| Crystal | Space group | Method | Cell volume per atom [Å³ per atom] |
|---|---|---|---|
| Ca<sub>3</sub>Cu<sub>4</sub>Ti<sub>3</sub> | Imma | r2SCAN | 21 |
| Ca<sub>3</sub>HfO<sub>5</sub> | Pbca | r2SCAN | 13 |
| Cu<sub>3</sub>O<sub>5</sub>Ru | P2/m | r2SCAN | 11 |
| TmMn2Si2C | P4/mmm, tetragonal | r2SCAN | 13 |